When the reaction Ru(Me-amd)2(CO)2* → Ru(Me-amd)2(CO)* + CO* on Ru(0001) precovered with 5.7 NH per nm² (1.59 nm² cell, Me-amd: N,N'-dimethylacetamidinate) is calculated with harmonic transition-state theory on rev-vdW-DF2 (remark: this method missed its lab check on clean surfaces' barriers; may be too fast, as any rise to the separated fragments isn't counted), the decadic logarithm of the forward rate coefficient in s⁻¹ at 200 °C is 11.1, the decadic logarithm of the forward rate coefficient in s⁻¹ at 300 °C is 11.5, the decadic logarithm of the forward rate coefficient in s⁻¹ at 400 °C is 11.8 and the log10 of the reactive uptake coefficient at 300 °C, excluding site blocking by the layer is 0.0. We ran rev-vdW-DF2 on atomic H on the Si-terminated C49-TiSi2(021) surface (axes a < c < b, 1.2 H atoms/nm², most stable site) (remark: the real surface would probably be partly covered by its own adatoms) and found that its maximum displacement of the host atoms is 0.21 angstrom and its strain energy in the host matrix is 0.10 eV. When wurtzite GaN alloyed with Zn and Ti at 16.7% and 16.7% of the cation sites, respectively ((0001) layer, +2% biaxial strain, one quasi-random Ga<sub>32</sub>Zn<sub>8</sub>Ti<sub>8</sub>N<sub>48</sub> structure, lowest polarization-inversion path found with no constraint on the path, 48 formula units) is calculated with LDA (remark: not checked against measurements), the barrier height for polarization switching is 87.6 meV per formula unit. We ran GGA-PBEsol on Ni [Fm-3m, no. 225] (fully relaxed (110)[001] shear deformation) (remark: past the first instability in PBEsol) and found that its true (Cauchy) shear stress when sheared by 32.4% is 30.6 GPa, its true (Cauchy) shear stress when sheared by 33.2% is 29.9 GPa and its true (Cauchy) shear stress when sheared by 35% is 26.7 GPa. We ran rev-vdW-DF2 + harmonic transition-state theory on hydrogen ingress at the (0001) face of titanium (1.9 H/nm², most stable surface site → most stable subsurface site within the top 2.15 Å, no tunneling correction) (remark: this method missed its lab check; magnetic, but relaxed without spin) and found that its decadic logarithm of the 200 °C rate coefficient in s⁻¹ is 2.7, its decadic logarithm of the 300 °C rate coefficient in s⁻¹ is 4.5 and its decadic logarithm of the 400 °C rate coefficient in s⁻¹ is 5.8. We ran r²SCAN with HSE06 band edges on Rh on Nb's site in B-Nb2O5 [C2/c] (with the pure elements as reservoirs) (remark: not checked against measurements) and found that its formation energy with the Fermi level at midgap is 8.62 eV and its ground-state defect charge for E<sub>F</sub> − E<sub>V</sub> = E<sub>g</sub>/2 is -1 e. We ran optB88-vdW//rev-vdW-DF2 on the reaction CH3CCHC* → CH2CCHC* + H* on Si-terminated HfSi(210) (axes b < c < a) (remark: the same calculation in rev-vdW-DF2 missed its lab check) and found that its barrier height from the adsorbed reactant to the transition state is 0.94 eV. We ran ωB97X-D3(BJ) on the gas-phase insertion SiHCl3 + GeH2 → GeH3SiCl3 and found that its Si–H interatomic distance for the bond that reacts in the first reactant is 1.47 angstrom, its Mayer bond index for the Si-H bond that reacts in the first reactant is 0.94 and its first reactant's Hirshfeld charge on silicon is 0.35 e. We ran HISS on Sn on Ga's site near the interface of amorphous Al2O3 on β-Ga2O3(-201) (site 7.0 Å deep in the β-Ga<sub>2</sub>O<sub>3</sub> layer from interface 1) (remark: one site in one model; shallow levels aren't counted) and found that its stable charge across the gap of β-Ga2O3 is 1 e. We ran PBEsol ΔSCF on r²SCAN geometries on a Hf-on-Al substitution paired with a C-on-O substitution in α-Al<sub>2</sub>O<sub>3</sub> [R-3c, no. 167] (charge -1, atom: Al with 1 C at 1.85 Å and 5 O at 1.88 to 2.07 Å, 1.9 Å from the defect) (remark: such values missed their lab check, which had only other elements) and found that its Al 2p core-level shift relative to the perfect crystal is -1.58 eV. When gaseous Pt(O2CH) (name: (formato)platinum) is calculated with binary-encounter-Bethe (BEB) theory on G0W0 levels//ωB97X-D3(BJ) (remark: not checked against measurements), the electron-impact total ionization cross section (TICS) at 10 eV is 0.235 Å², the electron-impact total ionization cross section (TICS) at 12 eV is 1.14 Å², the electron-impact total ionization cross section (TICS) at 15 eV is 2.84 Å², the electron-impact total ionization cross section (TICS) at 20 eV is 5.50 Å², the electron-impact total ionization cross section (TICS) at 30 eV is 9.15 Å² and the electron-impact total ionization cross section (TICS) at 50 eV is 12.2 Å². When a single Ag adatom at a close-packed step of V(110) is calculated with transition-state theory on r²SCAN+rVV10 with PBEsol's prefactor (remark: this method missed its lab check on barriers; the program warned about an electronic state), the downhill hop rate across the step edge, per path, 25 °C is 0.00038 s⁻¹, the downhill hop rate across the step edge, per path, 100 °C is 0.52 s⁻¹, the downhill hop rate across the step edge, per path, 250 °C is 2000 s⁻¹ and the downhill hop rate across the step edge, per path, 400 °C is 190000 s⁻¹.